Computed values

a collision-limit estimate on ωB97M-V//PBE0-D3(BJ) run on gas-phase reaction ZnI → Zn + I (remark: not checked against measurements) finished: log10 of an upper bound on the high-pressure rate constant in s⁻¹ (200 °C) = 3.5, log10 of an upper bound on the high-pressure rate constant in s⁻¹ (300 °C) = 5.3, log10 of an upper bound on the high-pressure rate constant in s⁻¹ (400 °C) = 6.6
a collision-limit estimate on r²SCAN-D4//PBE0-D3(BJ) run on the gas-phase reaction AlH3(NEtMe2) → AlH3 + NEtMe2 (remark: not checked against measurements) finished: log10 of an upper bound on the high-pressure rate constant in s⁻¹ (200 °C) = 2.9, log10 of an upper bound on the high-pressure rate constant in s⁻¹ (300 °C) = 5.5, log10 of an upper bound on the high-pressure rate constant in s⁻¹ (400 °C) = 7.3
a collision-limit estimate on PBE0-D3(BJ) run on the gas-phase reaction Zr(NMe2)4 → Zr(NMe2)3 + NMe2 (remark: not checked against measurements) finished: log10 of an upper bound on the high-pressure rate constant in s⁻¹ (200 °C) = -19.3, log10 of an upper bound on the high-pressure rate constant in s⁻¹ (300 °C) = -12.5, log10 of an upper bound on the high-pressure rate constant in s⁻¹ (400 °C) = -7.8
a collision-limit estimate on CCSD(T)//PBE0-D3(BJ) run on gas-phase reaction Sn(NH2)2(NMe2)2 → Sn(NH2)2(NMe2) + NMe2 (remark: not checked against measurements) finished: log10 of an upper bound on the high-pressure rate constant in s⁻¹ (200 °C) = -7.5, log10 of an upper bound on the high-pressure rate constant in s⁻¹ (300 °C) = -2.6, log10 of an upper bound on the high-pressure rate constant in s⁻¹ (400 °C) = 0.8
a collision-limit estimate on ωB97M-V//PBE0-D3(BJ) run on gas-phase reaction InH2(NMe2) → InH(NMe2) + H (remark: not checked against measurements) finished: log10 of an upper bound on the high-pressure rate constant in s⁻¹ (200 °C) = -16.8, log10 of an upper bound on the high-pressure rate constant in s⁻¹ (300 °C) = -10.9, log10 of an upper bound on the high-pressure rate constant in s⁻¹ (400 °C) = -6.8
a collision-limit estimate on r²SCAN-D4//PBE0-D3(BJ) run on gas-phase reaction Ge(SH)4 → Ge(SH)3 + SH (remark: not checked against measurements) finished: log10 of an upper bound on the high-pressure rate constant in s⁻¹ (200 °C) = -13.3, log10 of an upper bound on the high-pressure rate constant in s⁻¹ (300 °C) = -7.8, log10 of an upper bound on the high-pressure rate constant in s⁻¹ (400 °C) = -4.0
a collision-limit estimate on ωB97M-V//PBE0-D3(BJ) run on the gas-phase reaction MnF3 → MnF2 + F (remark: not checked against measurements) finished: log10 of an upper bound on the high-pressure rate constant in s⁻¹ (200 °C) = -18.1, log10 of an upper bound on the high-pressure rate constant in s⁻¹ (300 °C) = -12.2, log10 of an upper bound on the high-pressure rate constant in s⁻¹ (400 °C) = -8.0
a collision-limit estimate on PBE0-D3(BJ) run on gas-phase reaction SnCl(OiPr)3 → Sn(OiPr)3 + Cl (remark: not checked against measurements) finished: log10 of an upper bound on the high-pressure rate constant in s⁻¹ (200 °C) = -23.5, log10 of an upper bound on the high-pressure rate constant in s⁻¹ (300 °C) = -16.5, log10 of an upper bound on the high-pressure rate constant in s⁻¹ (400 °C) = -11.6
a collision-limit estimate on CCSD(T)//PBE0-D3(BJ) run on gas-phase reaction As(NMe2)3 → As(NMe2)2 + NMe2 (remark: not checked against measurements) finished: log10 of an upper bound on the high-pressure rate constant in s⁻¹ (200 °C) = -6.4, log10 of an upper bound on the high-pressure rate constant in s⁻¹ (300 °C) = -1.7, log10 of an upper bound on the high-pressure rate constant in s⁻¹ (400 °C) = 1.5
a collision-limit estimate on ωB97M(2)//PBE0-D3(BJ) run on gas-phase reaction Mn(EtCp)2 → Mn(EtCp) + EtCp (remark: not checked against measurements; the functionals disagree widely; far from the other functionals; a ground state's spin is unsure) finished: log10 of an upper bound on the high-pressure rate constant in s⁻¹ (200 °C) = -22.1, log10 of an upper bound on the high-pressure rate constant in s⁻¹ (300 °C) = -14.4, log10 of an upper bound on the high-pressure rate constant in s⁻¹ (400 °C) = -8.9
a collision-limit estimate on ωB97M-V//PBE0-D3(BJ) run on gas-phase reaction Ti(OMe)4 → Ti(OMe)3 + OMe (remark: not checked against measurements; unsure, as CCSD(T) disagrees) finished: log10 of an upper bound on the high-pressure rate constant in s⁻¹ (200 °C) = -20.2, log10 of an upper bound on the high-pressure rate constant in s⁻¹ (300 °C) = -13.0, log10 of an upper bound on the high-pressure rate constant in s⁻¹ (400 °C) = -8.0
a collision-limit estimate on ωB97M-V//PBE0-D3(BJ) run on the gas-phase reaction NH2Br → NH2 + Br (remark: not checked against measurements) finished: log10 of an upper bound on the high-pressure rate constant in s⁻¹ (200 °C) = -6.7, log10 of an upper bound on the high-pressure rate constant in s⁻¹ (300 °C) = -2.7, log10 of an upper bound on the high-pressure rate constant in s⁻¹ (400 °C) = 0.1
a collision-limit estimate on r²SCAN-D4//PBE0-D3(BJ) run on gas-phase reaction Ru(CO)4(NMe3) → Ru(CO)4 + NMe3 (remark: not checked against measurements) finished: log10 of an upper bound on the high-pressure rate constant in s⁻¹ (200 °C) = 7.4, log10 of an upper bound on the high-pressure rate constant in s⁻¹ (300 °C) = 9.5, log10 of an upper bound on the high-pressure rate constant in s⁻¹ (400 °C) = 11.0
a collision-limit estimate on ωB97M(2)//PBE0-D3(BJ) run on gas-phase reaction BMe2(CF3) → BMe2 + CF3 (remark: not checked against measurements) finished: log10 of an upper bound on the high-pressure rate constant in s⁻¹ (200 °C) = -30.4, log10 of an upper bound on the high-pressure rate constant in s⁻¹ (300 °C) = -21.7, log10 of an upper bound on the high-pressure rate constant in s⁻¹ (400 °C) = -15.7
a collision-limit estimate on r²SCAN-D4//PBE0-D3(BJ) run on the gas-phase reaction SnEtCl3 → SnEtCl2 + Cl (remark: not checked against measurements) finished: log10 of an upper bound on the high-pressure rate constant in s⁻¹ (200 °C) = -22.4, log10 of an upper bound on the high-pressure rate constant in s⁻¹ (300 °C) = -15.5, log10 of an upper bound on the high-pressure rate constant in s⁻¹ (400 °C) = -10.7
a collision-limit estimate on r²SCAN-D4//PBE0-D3(BJ) run on gas-phase reaction PH2Cl → PH2 + Cl (remark: not checked against measurements) finished: log10 of an upper bound on the high-pressure rate constant in s⁻¹ (200 °C) = -19.0, log10 of an upper bound on the high-pressure rate constant in s⁻¹ (300 °C) = -12.8, log10 of an upper bound on the high-pressure rate constant in s⁻¹ (400 °C) = -8.5
a collision-limit estimate on r²SCAN-D4//PBE0-D3(BJ) run on gas-phase reaction AlH3(CO) → AlH3 + CO (remark: not checked against measurements) finished: log10 of an upper bound on the high-pressure rate constant in s⁻¹ (200 °C) = 9.6, log10 of an upper bound on the high-pressure rate constant in s⁻¹ (300 °C) = 10.7, log10 of an upper bound on the high-pressure rate constant in s⁻¹ (400 °C) = 11.5
a collision-limit estimate on ωB97M(2)//PBE0-D3(BJ) run on gas-phase reaction BH3(PH3) → BH3 + PH3 (remark: not checked against measurements) finished: log10 of an upper bound on the high-pressure rate constant in s⁻¹ (200 °C) = 6.9, log10 of an upper bound on the high-pressure rate constant in s⁻¹ (300 °C) = 8.6, log10 of an upper bound on the high-pressure rate constant in s⁻¹ (400 °C) = 9.9
a collision-limit estimate on PBE0-D3(BJ) run on gas-phase reaction B(vinyl)Cl2 → BCl2 + vinyl (remark: not checked against measurements) finished: log10 of an upper bound on the high-pressure rate constant in s⁻¹ (200 °C) = -33.0, log10 of an upper bound on the high-pressure rate constant in s⁻¹ (300 °C) = -23.9, log10 of an upper bound on the high-pressure rate constant in s⁻¹ (400 °C) = -17.5
a collision-limit estimate on PBE0-D3(BJ) run on gas-phase reaction Cu(acac)(PH3) → Cu(acac) + PH3, acac: acetylacetonato (remark: not checked against measurements) finished: log10 of an upper bound on the high-pressure rate constant in s⁻¹ (200 °C) = 1.2, log10 of an upper bound on the high-pressure rate constant in s⁻¹ (300 °C) = 3.9, log10 of an upper bound on the high-pressure rate constant in s⁻¹ (400 °C) = 5.8
a collision-limit estimate on ωB97M(2)//PBE0-D3(BJ) run on gas-phase reaction NiCl2(OMe2) → NiCl2 + Me2O (remark: not checked against measurements) finished: log10 of an upper bound on the high-pressure rate constant in s⁻¹ (200 °C) = 7.0, log10 of an upper bound on the high-pressure rate constant in s⁻¹ (300 °C) = 8.7, log10 of an upper bound on the high-pressure rate constant in s⁻¹ (400 °C) = 9.8
a collision-limit estimate on ωB97M-V//PBE0-D3(BJ) run on gas-phase reaction [AlH2(OEt)]2 → 2 AlH2(OEt) (remark: not checked against measurements) finished: log10 of an upper bound on the high-pressure rate constant in s⁻¹ (200 °C) = -7.2, log10 of an upper bound on the high-pressure rate constant in s⁻¹ (300 °C) = -2.5, log10 of an upper bound on the high-pressure rate constant in s⁻¹ (400 °C) = 0.9
a collision-limit estimate on CCSD(T)//PBE0-D3(BJ) run on the gas-phase reaction AuMe(N2) → AuMe + N2 (remark: not checked against measurements) finished: log10 of an upper bound on the high-pressure rate constant in s⁻¹ (200 °C) = 11.6, log10 of an upper bound on the high-pressure rate constant in s⁻¹ (300 °C) = 12.5, log10 of an upper bound on the high-pressure rate constant in s⁻¹ (400 °C) = 13.1
a collision-limit estimate on PBE0-D3(BJ) run on the gas-phase reaction HfF4(AsH3) → HfF4 + AsH3 (remark: not checked against measurements; at the collision or kT/h limit) finished: log10 of an upper bound on the high-pressure rate constant in s⁻¹ (200 °C) = 13.0
a collision-limit estimate on ωB97M-V//PBE0-D3(BJ) run on gas-phase reaction Co(iPr-amd)3 → Co(iPr-amd)2 + iPr-amd, iPr-amd: N,N'-diisopropylacetamidinato (remark: not checked against measurements; the functionals disagree widely) finished: log10 of an upper bound on the high-pressure rate constant in s⁻¹ (200 °C) = 7.4, log10 of an upper bound on the high-pressure rate constant in s⁻¹ (300 °C) = 10.3, log10 of an upper bound on the high-pressure rate constant in s⁻¹ (400 °C) = 12.3
a collision-limit estimate on CCSD(T)//PBE0-D3(BJ) run on gas-phase reaction NbF4Cl → NbF4 + Cl (remark: not checked against measurements) finished: log10 of an upper bound on the high-pressure rate constant in s⁻¹ (200 °C) = -21.1, log10 of an upper bound on the high-pressure rate constant in s⁻¹ (300 °C) = -14.4, log10 of an upper bound on the high-pressure rate constant in s⁻¹ (400 °C) = -9.8
a collision-limit estimate on ωB97M(2)//PBE0-D3(BJ) run on gas-phase reaction HfCl4(SMe2) → HfCl4 + Me2S (remark: not checked against measurements) finished: log10 of an upper bound on the high-pressure rate constant in s⁻¹ (200 °C) = 9.3, log10 of an upper bound on the high-pressure rate constant in s⁻¹ (300 °C) = 10.8, log10 of an upper bound on the high-pressure rate constant in s⁻¹ (400 °C) = 11.8
a collision-limit estimate on ωB97M-V//PBE0-D3(BJ) run on gas-phase reaction Mo(NMe2)6 → Mo(NMe2)5 + NMe2 (remark: not checked against measurements) finished: log10 of an upper bound on the high-pressure rate constant in s⁻¹ (200 °C) = 6.6, log10 of an upper bound on the high-pressure rate constant in s⁻¹ (300 °C) = 9.3, log10 of an upper bound on the high-pressure rate constant in s⁻¹ (400 °C) = 11.1
a collision-limit estimate on PBE0-D3(BJ) run on gas-phase reaction AlMe2Cl(NCMe) → AlMe2Cl + MeCN, NCMe: acetonitrile (remark: not checked against measurements) finished: log10 of an upper bound on the high-pressure rate constant in s⁻¹ (200 °C) = 8.3, log10 of an upper bound on the high-pressure rate constant in s⁻¹ (300 °C) = 9.9, log10 of an upper bound on the high-pressure rate constant in s⁻¹ (400 °C) = 11.0
a collision-limit estimate on CCSD(T)//PBE0-D3(BJ) run on gas-phase reaction AlMe2(OPh) → AlMe2 + OPh (remark: not checked against measurements) finished: log10 of an upper bound on the high-pressure rate constant in s⁻¹ (200 °C) = -28.6, log10 of an upper bound on the high-pressure rate constant in s⁻¹ (300 °C) = -20.3, log10 of an upper bound on the high-pressure rate constant in s⁻¹ (400 °C) = -14.5
a collision-limit estimate on ωB97M-V//PBE0-D3(BJ) run on gas-phase reaction SiF3(dmp) → SiF3 + dmp, dmp: 3-dimethylaminopropyl (remark: not checked against measurements) finished: log10 of an upper bound on the high-pressure rate constant in s⁻¹ (200 °C) = -27.4, log10 of an upper bound on the high-pressure rate constant in s⁻¹ (300 °C) = -18.9, log10 of an upper bound on the high-pressure rate constant in s⁻¹ (400 °C) = -13.0
a collision-limit estimate on ωB97M(2)//PBE0-D3(BJ) run on the gas-phase reaction ZnCl(OEt) → ZnCl + OEt (remark: not checked against measurements) finished: log10 of an upper bound on the high-pressure rate constant in s⁻¹ (200 °C) = -20.1, log10 of an upper bound on the high-pressure rate constant in s⁻¹ (300 °C) = -13.4, log10 of an upper bound on the high-pressure rate constant in s⁻¹ (400 °C) = -8.6